1. Al on a Hf site at the (100) twin boundary of monoclinic HfO$_{2}$, substitutional on Hf, 3.9 Å off the boundary plane, supercell charge -1, area per solute 1.10 nm²: r²SCAN (remark: not checked against measurements; no finite-size charge correction) energy change on moving the solute from a substitutional site in bulk HfO$_{2}$ to the segregation site 0.01 eV